In0.8125Ga0.1875As0.6875P0.3125/In0.3125Al0.6875As0.9375P0.0625 heterojunction (substrate: InP(001))
functional: HSE06+SOC
Ec(In0.3125Al0.6875As0.9375P0.0625) - Ec(In0.8125Ga0.1875As0.6875P0.3125): 0.781 eV
Ev(In0.8125Ga0.1875As0.6875P0.3125) - Ev(In0.3125Al0.6875As0.9375P0.0625): 0.222 eV
calculated band gap of In0.8125Ga0.1875As0.6875P0.3125: 0.728 eV
calculated band gap of In0.3125Al0.6875As0.9375P0.0625: 1.73 eV

In0.4375Ga0.5625As0.9375Sb0.0625/AlAsSb (Sb fraction 0.4375) heterojunction (substrate: InP(001))
functional: HSE06+SOC
Ec(AlAs0.5625Sb0.4375) - Ec(In0.4375Ga0.5625As0.9375Sb0.0625): 0.831 eV
Ev(In0.4375Ga0.5625As0.9375Sb0.0625) - Ev(AlAs0.5625Sb0.4375): 0.182 eV
calculated band gap of In0.4375Ga0.5625As0.9375Sb0.0625: 0.539 eV
calculated band gap of AlAs0.5625Sb0.4375: 1.55 eV

In0.9375Ga0.0625As/AlAs0.25Sb0.75 on InAs(001)
functional: HSE06+SOC
Ec(AlAs0.25Sb0.75) - Ec(In0.9375Ga0.0625As): 1.23 eV
Ev(In0.9375Ga0.0625As) - Ev(AlAs0.25Sb0.75): -0.0918 eV
calculated band gap of In0.9375Ga0.0625As: 0.277 eV
calculated band gap of AlAs0.25Sb0.75: 1.41 eV

CdSe/InAlAs (In fraction 0.5) heterojunction (substrate: CdS0.5625Se0.4375(110))
functional: HSE06+SOC
remark: this method failed a lab check: barrier for electrons
Ec(In0.5Al0.5As) - Ec(CdSe): 0.417 eV

β-Al0.5In0.25Ga1.25O3/β-Al1.5In0.25Ga0.25O3 heterojunction (substrate: β-Al0.5Ga1.5O3(001))
functional: a dielectric-dependent hybrid+SOC
Ec(β-Al1.5In0.25Ga0.25O3) - Ec(β-Al0.5In0.25Ga1.25O3): 0.716 eV
calculated band gap of β-Al0.5In0.25Ga1.25O3: 5.24 eV
calculated band gap of β-Al1.5In0.25Ga0.25O3: 6.31 eV

SrHfO3/PbZr0.5Ti0.5O3 heterojunction (substrate: SrZr0.5Hf0.5O3(001))
functional: a dielectric-dependent hybrid+SOC
remark: this method failed a lab check: barrier for electrons
Ec(PbZr0.5Ti0.5O3) - Ec(SrHfO3): -2.00 eV

β-(Al0.125Ga0.875)2O3/β-(Al0.75In0.25)2O3 heterojunction (substrate: β-Ga2O3(−201))
functional: a dielectric-dependent hybrid+SOC
Ec(β-(Al0.75In0.25)2O3) - Ec(β-(Al0.125Ga0.875)2O3): 0.826 eV
calculated band gap of β-(Al0.125Ga0.875)2O3: 5.25 eV
calculated band gap of β-(Al0.75In0.25)2O3: 6.11 eV

GaAs0.5P0.5/Zn0.75Mg0.25S0.25Se0.75 on Ge(110)
functional: HSE06+SOC
remark: this method failed a lab check: barrier for electrons
Ec(Zn0.75Mg0.25S0.25Se0.75) - Ec(GaAs0.5P0.5): -0.0626 eV

β-(Al0.125Ga0.875)2O3/β-Al1.25In0.25Ga0.5O3 heterojunction (substrate: β-Al0.5Ga1.5O3(001))
functional: a dielectric-dependent hybrid+SOC
Ec(β-Al1.25In0.25Ga0.5O3) - Ec(β-(Al0.125Ga0.875)2O3): 0.470 eV
calculated band gap of β-(Al0.125Ga0.875)2O3: 5.35 eV
calculated band gap of β-Al1.25In0.25Ga0.5O3: 6.00 eV

β-Al0.25Ga1.75O3/β-AlGaO3 on β-Al0.25Ga1.75O3(001)
functional: a dielectric-dependent hybrid+SOC
Ec(β-AlGaO3) - Ec(β-Al0.25Ga1.75O3): 0.732 eV
calculated band gap of β-Al0.25Ga1.75O3: 5.30 eV
calculated band gap of β-AlGaO3: 6.11 eV

GaAsSb (Sb fraction 0.6875)/InAlAs (In fraction 0.5) heterojunction (substrate: In0.875Al0.125As(001))
functional: HSE06+SOC
Ec(In0.5Al0.5As) - Ec(GaAs0.3125Sb0.6875): 0.00378 eV
Ev(GaAs0.3125Sb0.6875) - Ev(In0.5Al0.5As): 0.668 eV
calculated band gap of GaAs0.3125Sb0.6875: 0.467 eV
calculated band gap of In0.5Al0.5As: 1.14 eV

KTaO3/KTa0.5Nb0.5O3 heterojunction (substrate: GdScO3(001))
functional: a dielectric-dependent hybrid+SOC
remark: this method failed a lab check: barrier for electrons
Ec(KTa0.5Nb0.5O3) - Ec(KTaO3): -0.366 eV

AlGaN (Al fraction 0.125)/InGaN (In fraction 0.375) heterojunction (substrate: In0.125Ga0.875N(0001))
functional: HSE06+SOC
Ec(In0.375Ga0.625N) - Ec(Al0.125Ga0.875N): -1.02 eV
calculated band gap of Al0.125Ga0.875N: 3.25 eV
calculated band gap of In0.375Ga0.625N: 1.87 eV

SiGe (Ge fraction 0.8125)/SiGe (Ge fraction 0.25) heterojunction (substrate: Si0.25Ge0.75(001))
functional: HSE06+SOC
Ec(Si0.75Ge0.25) - Ec(Si0.1875Ge0.8125): -0.566 eV
Ev(Si0.1875Ge0.8125) - Ev(Si0.75Ge0.25): 0.338 eV
calculated band gap of Si0.1875Ge0.8125: 0.932 eV
calculated band gap of Si0.75Ge0.25: 0.704 eV

In0.5Ga0.5As0.9375Sb0.0625/Al0.75Ga0.25As0.5Sb0.5 on InP(001)
functional: HSE06+SOC
Ec(Al0.75Ga0.25As0.5Sb0.5) - Ec(In0.5Ga0.5As0.9375Sb0.0625): 0.982 eV
Ev(In0.5Ga0.5As0.9375Sb0.0625) - Ev(Al0.75Ga0.25As0.5Sb0.5): 0.0131 eV
calculated band gap of In0.5Ga0.5As0.9375Sb0.0625: 0.562 eV
calculated band gap of Al0.75Ga0.25As0.5Sb0.5: 1.56 eV

In0.8125Ga0.1875As/In0.4375Ga0.5625As on InP(001)
functional: HSE06+SOC
Ec(In0.4375Ga0.5625As) - Ec(In0.8125Ga0.1875As): 0.134 eV
Ev(In0.8125Ga0.1875As) - Ev(In0.4375Ga0.5625As): 0.0714 eV
calculated band gap of In0.8125Ga0.1875As: 0.421 eV
calculated band gap of In0.4375Ga0.5625As: 0.627 eV

GaAsSb (Sb fraction 0.9375)/AlAs heterojunction (substrate: In0.4875Ga0.5125As(110))
functional: HSE06+SOC
Ec(AlAs) - Ec(GaAs0.0625Sb0.9375): 0.0809 eV
Ev(GaAs0.0625Sb0.9375) - Ev(AlAs): 1.36 eV
calculated band gap of GaAs0.0625Sb0.9375: 0.382 eV
calculated band gap of AlAs: 1.83 eV

GaAsSb (Sb fraction 0.5625)/In0.25Ga0.75As0.5Sb0.5 heterojunction (substrate: InP(001))
functional: HSE06+SOC
Ec(In0.25Ga0.75As0.5Sb0.5) - Ec(GaAs0.4375Sb0.5625): -0.149 eV
Ev(GaAs0.4375Sb0.5625) - Ev(In0.25Ga0.75As0.5Sb0.5): -0.0159 eV
calculated band gap of GaAs0.4375Sb0.5625: 0.693 eV
calculated band gap of In0.25Ga0.75As0.5Sb0.5: 0.527 eV

InGaAs (In fraction 0.4375)/InAlAs (In fraction 0.5625) heterojunction (substrate: In0.375Al0.625As(001))
functional: HSE06+SOC
Ec(In0.5625Al0.4375As) - Ec(In0.4375Ga0.5625As): 0.403 eV
Ev(In0.4375Ga0.5625As) - Ev(In0.5625Al0.4375As): 0.195 eV
calculated band gap of In0.4375Ga0.5625As: 0.719 eV
calculated band gap of In0.5625Al0.4375As: 1.32 eV

SiGe (Ge fraction 0.1875)/Si0.59375Ge0.3125Sn0.09375 heterojunction (substrate: Si0.75Ge0.25(001))
functional: HSE06+SOC
Ec(Si0.59375Ge0.3125Sn0.09375) - Ec(Si0.8125Ge0.1875): 0.0924 eV
Ev(Si0.8125Ge0.1875) - Ev(Si0.59375Ge0.3125Sn0.09375): -0.412 eV
calculated band gap of Si0.8125Ge0.1875: 1.01 eV
calculated band gap of Si0.59375Ge0.3125Sn0.09375: 0.688 eV

InGaN (In fraction 0.375)/InAlN (In fraction 0.1875) heterojunction (substrate: Mg0.125Zn0.875O(0001))
functional: HSE06+SOC
Ec(In0.1875Al0.8125N) - Ec(In0.375Ga0.625N): 1.25 eV
calculated band gap of In0.375Ga0.625N: 1.88 eV

Zn0.9375Mg0.0625Se/In0.125Al0.875P on GaAs(110)
functional: HSE06+SOC
remark: this method failed a lab check: barrier for electrons
Ec(In0.125Al0.875P) - Ec(Zn0.9375Mg0.0625Se): -0.0354 eV

GaN/AlGaN (Al fraction 0.5625) heterojunction (substrate: GaN(0001))
functional: HSE06+SOC
Ec(Al0.5625Ga0.4375N) - Ec(GaN): 0.648 eV
calculated band gap of GaN: 3.22 eV
calculated band gap of Al0.5625Ga0.4375N: 4.22 eV

SiSn (Sn fraction 0.09375)/SiGe (Ge fraction 0.4375) heterojunction (substrate: Si0.75Ge0.25(001))
functional: HSE06+SOC
Ec(Si0.5625Ge0.4375) - Ec(Si0.90625Sn0.09375): 0.181 eV
Ev(Si0.90625Sn0.09375) - Ev(Si0.5625Ge0.4375): -0.0632 eV
calculated band gap of Si0.90625Sn0.09375: 0.818 eV
calculated band gap of Si0.5625Ge0.4375: 0.936 eV